DFT results

Ag2CuAl3 (space group P-3m1) by rSCAN => near-Fermi-level density of states (DOS, window half-width ≈ 0.2 eV) 0.351 states/eV per atom
LiCo₂Ge (space group Fm3̄m, no. 225) by AM05 => near-Fermi-level density of states (DOS, window half-width ≈ 0.2 eV) 0.642 states/eV per atom, average Fermi velocity 3.504 10⁵ m/s
BaMgSi (space group P4/nmm) by vdW-DF3-opt1 => near-Fermi-level density of states (DOS, window half-width ≈ 0.2 eV) 0.117 states/eV per atom
La₂Pd₂PNO₂ (space group P4mm, no. 99) by r²SCAN (remark: doubtful: this method may have relaxed the cell to another structure than the given one) => near-Fermi-level density of states (DOS, window half-width ≈ 0.2 eV) 0.174 states/eV per atom